[Ga(H2O)6]³⁺ + HS⁻ ⇌ [Ga(HS)(H2O)5]²⁺ + H2O in water, ligand, in any protonation state: sulfide; ωB97M-V/SMD//B3LYP-D4 with no outer waters (remark: this method missed its lab check; the method's mean absolute error on like measurements is 8.1 log units); log10 of the stability constant at 25 °C 17.8; standard Gibbs free energy of reaction at 25 °C -101.5 kJ/mol
gas-phase reaction Ag(Me-amd) + H2O → Ag(OH) + HMe-amd, Me-amd: N,N'-dimethylacetamidinato; ωB97M(2)//PBE0-D3(BJ) (remark: not checked against measurements); molar enthalpy of reaction, Δ_rH_m, at 298 K 52.0 kJ/mol
wurtzite AlN alloyed with Sc at 33.3% of the cation sites, (0001) film with ε_xx = ε_yy = -2% in the film plane, one Al32Sc16N48 SQS supercell, all dipoles reversed together via the layered hexagonal structure; DFT (r2SCAN) (remark: the same calculation in r2SCAN+rVV10 missed its lab check; real films switch at far lower fields); intrinsic E_c from the steepest slope of the path (forward) 31.6 MV/cm; intrinsic coercive field from the maximum slope of the switching path, backward 31.5 MV/cm
Ta(OEt)5 adsorbed on bare Cu(111), undissociated, 0.67 molecules/nm²; r2SCAN+rVV10; length of the shortest adsorbate-to-surface Ta-Cu bond 2.94 angstrom; length of the shortest adsorbate-to-surface O-Cu bond 2.04 angstrom; largest Ta-O bond length change, adsorbed minus free molecule 0.119 angstrom; largest C-O bond length change, adsorbed minus free molecule 0.029 angstrom; largest C-H bond length change, adsorbed minus free molecule 0.012 angstrom
freestanding ZrO2 thin film with (111) surfaces and 2 cation layers derived from the cubic P-43m structure, clean slab; r2SCAN+rVV10 (remark: not checked against measurements; the film left that phase as it relaxed, and what it became depends on the search); half the slab's total excess 2D stress along the 7.22 Å lattice vector (tensile positive) 5.00 N/m; excess stress per surface transverse to the 7.22 Å cell edge (positive values tensile) 5.25 N/m; abs. excess shear stress (per face, along the 7.22 Å cell axis) 0.24 N/m
gaseous ZnCl2(NCMe), name: (acetonitrile)dichlorozinc; ωB97X-D3(BJ); Zn partial atomic charge (Hirshfeld) 0.49 e; Hirshfeld charge on each Cl atom -0.36 e; Hirshfeld charge on the acetonitrile ligand 0.23 e
free-standing monolayer WSi2N4; G0W0@r2SCAN; theoretical electronic band gap 3.07 eV
otherwise H-passivated Si(001)-(2 × 1) surface, reaction InCl3(g) → InCl2* + Cl* (dissociative adsorption) at the two atoms of one dimer (bare Si and bare Si), in-plane supercell area of 2.36 nm²; r2SCAN+rVV10 (remark: this method missed its lab check on barriers; a lower path may exist; no saddle was found); activation barrier (from the start of the path) 0.00 eV
the reaction Al(CH3)Cl* → AlCl* + CH3* on Al/Sc-terminated Al3Sc(111); rev-vdW-DF2; Al-C bond length in the transition state (breaking bond) 2.57 angstrom; imaginary frequency of the transition state (magnitude, rigid slab) 111 cm^-1; net adsorbate charge at the transition state from Bader analysis -1.00 e; zero-point vibrational energy correction to the forward reaction barrier -0.03 eV
CH3CH2C(O)CCCHCHC_ads on molybdenum (321); rev-vdW-DF2 (remark: this method missed its lab check); ΔE_f (vs. CH4(g), H2O(g), H2(g)) 5.02 eV
gas-phase electron-impact dissociative ionization e + MoOF3 → MoF3⁺ + O + 2e; CCSD(T)//ωB97X-D3(BJ) (remark: not checked against measurements; some of this molecule's thresholds have a large triples correction); thermochemical onset at 0 K 15.61 eV
β-Si3N4(0001) surface terminated with 6.0 OH nm⁻² and 6.0 NH nm⁻², reaction O-H* + HfCl4 → O-HfCl3* + HCl at a full inhibitor layer of (dimethylamino)trimethylsilane (bound by SiMe3(NMe2) + H* → SiC3H9* + C2H7N; 2.0 per nm²), less one molecule per cell,, A = 1.50 nm² per cell; optB88-vdW//r2SCAN+rVV10 (remark: not checked against measurements; from a constrained structure, not a true saddle; the slab has a lower form); apparent activation energy relative to the separated reactants -0.46 eV; reaction barrier from the adsorbed state 1.44 eV; ΔE_TS, inhibited minus uninhibited surface, each at its best site -0.53 eV
the Σ59 (7-13)[11-2] symmetric tilt grain boundary in diamond-cubic C; hybrid DFT (HSE06) (remark: not checked against measurements; the cut leaves faces that lie above the crystal's plain ones); work of separation of the interface 7.50 J/m²
amorphous HfO2 with 6.7 OH per nm², reaction O-H* + Hf(NMe2)4 → O-Hf(NMe2)3* + HNMe2 (Hf(NMe2)4 = tetrakis(dimethylamido)hafnium) at a full inhibitor layer of iodoethane (bound by EtI → C2H5* + I*; 1.7 per nm²), 1.19 nm² cell, gas at 10 Pa; transition-state theory on optB88-vdW//r2SCAN+rVV10 (remark: not checked against measurements; crowded by its periodic images; one patch of a glass that a learned potential made; other bonds change too; with estimated vibrations); log10(net TOF / s⁻¹) at 150 °C, without competing reactions 4.1; log10(net TOF / s⁻¹) at 250 °C, without competing reactions 4.1; log10(net TOF / s⁻¹) at 350 °C, without competing reactions 4.0
the Σ11 (113)[1-10] symmetric tilt grain boundary in fluorite NiSi2; DFT (PBEsol) (remark: not checked against measurements); work of separation of the interface 2.40 J/m²
surface reaction TiCl4* + AlCl3* → AlCl4* + TiCl3* on the Al-terminated γ-TiAl(110) surface; harmonic transition-state theory on r2SCAN+rVV10//rev-vdW-DF2 (remark: the same calculation in rev-vdW-DF2 missed its lab check on barriers; the energy of spin polarization is rev-vdW-DF2's; close to its periodic image, so may depend on the cell's size; the slab's lower magnetic state isn't used); common logarithm of the rate constant of the back reaction in s⁻¹ per site, at 300 °C and unit coverages 10.3